DFT results

formula, space group, system, method, remark, ²⁹Si A-tensor principal component of least magnitude [MHz], ²⁹Si principal hyperfine coupling constant (intermediate in magnitude) [MHz], ²⁹Si A-tensor eigenvalue of greatest magnitude [MHz]
3C-SiC, F-43m, "Al on Si's site next to a vacancy of C, 3C polytype, charge 0, spin 1/2, about Cs symmetry, nucleus: Si with 3 C at 1.87 to 1.90 Å, with the most spin", HSE06, the isotropic part lacks core polarization, -306, -308, -446